Formula & Case & Method & Remark & Result \\
\hline
hydroxylated α-Al2O3(0001), with 15.3 bridging OH per nm² & O atom (in CH3AlClO3; bonded to O and Al; accepting an H bond from O) of the adsorbed product of the step O-AlMeCl* + O3 → O-AlCl(OOOMe)* (earlier: AlMe2Cl monomer binds at O-H and loses Me as CH4), coverage 0.73 per nm² & r2SCAN on r2SCAN+rVV10 geometries & the product may have lower forms; less sure, as electrons probably drifted into a level that the hole pulls down & final-state Bader charge of O, including the core-hole charge -0.38 e; Bader electrons gained by the adsorbate upon core-hole creation (overestimates the charge transfer) 0.16 \\
pristine hexagonal La2O3(0001) & surface O atom (bonded to 4 La; 0.8 Å below the adsorbate-free surface's top heavy atom) beside reacted XeF2 (split into Xe (on La) and 2 × F (on La)), coverage 0.83 per nm² & r2SCAN on r2SCAN+rVV10 geometries & other products may be lower & Bader atomic charge q(O) in the electronic ground state -1.36 e \\